First-principles data

When a Lu3Ti gate electrode on a-Al2O3 is calculated with DFT-r2SCAN (remark: a learned potential made the glass), the Φm,vac (separated metal slab) is 2.97 eV and the unrelaxed work of adhesion is 4.10 J/m².
When AgIr on amorphous ZrO2 is calculated with DFT-r2SCAN (remark: a learned potential made the glass), the Φm,vac (separated metal slab) is 4.12 eV and the unrelaxed work of adhesion is 0.649 J/m².
When an AlSi3 gate electrode on a-HfO2 is calculated with DFT-r2SCAN (remark: a learned potential made the glass), the Φm,vac (separated metal slab) is 4.37 eV and the unrelaxed work of adhesion is 2.40 J/m².
We ran DFT-r2SCAN on a Pt3Si gate electrode on a-HfO2 (remark: a learned potential made the glass) and found that its Φm,vac (separated metal slab) is 5.17 eV and its unrelaxed work of adhesion is 1.39 J/m².
We ran DFT-r2SCAN on Ti3Pt on amorphous ZrO2 (remark: a learned potential made the glass) and found that its Φm,vac (separated metal slab) is 3.60 eV and its unrelaxed work of adhesion is 3.93 J/m².
When a CdW gate electrode on a-Al2O3 is calculated with DFT-r2SCAN (remark: a learned potential made the glass), the Φm,vac (separated metal slab) is 3.88 eV and the unrelaxed work of adhesion is 0.662 J/m².
When a WSi3 gate electrode on a-HfSiO4 is calculated with DFT-r2SCAN (remark: a learned potential made the glass), the Φm,vac (separated metal slab) is 4.70 eV and the unrelaxed work of adhesion is 0.689 J/m².
We ran DFT-r2SCAN on an AuNi gate electrode on a-Al2O3 (remark: a learned potential made the glass) and found that its Φm,vac (separated metal slab) is 4.93 eV and its unrelaxed work of adhesion is 0.864 J/m².
When Ni3Fe on amorphous HfSiO4 is calculated with DFT-r2SCAN (remark: a learned potential made the glass), the Φm,vac (separated metal slab) is 4.38 eV and the unrelaxed work of adhesion is 1.11 J/m².
We ran DFT-r2SCAN on Mo3Mn on amorphous Al2O3 (remark: a learned potential made the glass) and found that its Φm,vac (separated metal slab) is 3.99 eV and its unrelaxed work of adhesion is 2.30 J/m².
We ran DFT-r2SCAN on Hf3Nb on amorphous HfO2 (remark: a learned potential made the glass) and found that its Φm,vac (separated metal slab) is 3.59 eV and its unrelaxed work of adhesion is 3.82 J/m².
When a Ni3Ca gate electrode on a-ZrO2 is calculated with DFT-r2SCAN (remark: a learned potential made the glass), the Φm,vac (separated metal slab) is 2.83 eV and the unrelaxed work of adhesion is 2.66 J/m².